| Formula | Space group | System | experiment | Functional | Remark | Hole mobility μ_⊥ at room temperature (perpendicular to the strain plane) [cm²/Vs] |
|---|---|---|---|---|---|---|
| wurtzite InN | P6₃mc, no. 186 | -1.6% biaxial strain in the (0001) plane | unstrained InN (wurtzite, P63mc): hole mobility 30 cm²/(V s) (300 K) | PBEsol on HSE06 bands + SOC | doubtful | 51.52 |